Simulation summary

r2SCAN+D3(BJ) predicts that Sn3ZrS4Se4 [P2/m] has a formation energy from the elements of -0.8 eV per atom.
TPSS predicts that a sheet of Sb2S3 (+1.6% uniaxial strain along a shortest lattice vector, other dimensions held) has a conduction band minimum below the vacuum level of 4.2 eV.
GGA-PBEsol predicts that K3Ba6SbAs2O3 [C2/m] has an electron effective mass of 0.14 m_0.
r²SCAN gives Li2GeO3 [Imm2] a formation energy from the elements of -2.1 eV per atom.
PET-OMat-S (machine-learned potential) gives TaMnNi6 [P4/mmm] a Voigt–Reuss–Hill shear modulus of 97.79 GPa, an E_VRH of 251.2 GPa, an elastic modulus C11 of 345.5 GPa, an elastic modulus C12 of 82.82 GPa, an elastic modulus C13 of 150.3 GPa and an elastic modulus C33 of 288.3 GPa.
vdW-DF gives ordered InTe0.5Se0.5 [P3m1] a formation energy from the elements of -0.5 eV per atom.
PET-OMat-S (machine-learned potential) gives VCo2Ga [Fm-3m] a bulk elastic modulus of 198 GPa.
r²SCAN predicts that Mn2PtPdNi2 [P4/mmm] (P = 4 GPa) has a lattice constant a of 2.771 Å, a c of 10.27 Å, a mass per unit volume of 11.14 g cm⁻³ and a mean distance to the closest neighbouring atom of 2.553 Å.
vdW-DF predicts that WPt3S8 [C2/m] has a DOS within ~0.4 eV of EF of 0.256 states/eV per atom.
r²SCAN gives TaCo4 [I4/m] a formation energy from the elements of 0.0 eV per atom.
LDA gives Sc2Ti2CrAl3 [I-4m2] (remark: doubtful: it includes the strain energy of another functional's geometry) a formation energy from the elements of -0.3 eV per atom.
LDA gives LiTaI6 [C2/m] a hole effective mass (harmonic mean over directions) of 0.787 m_0.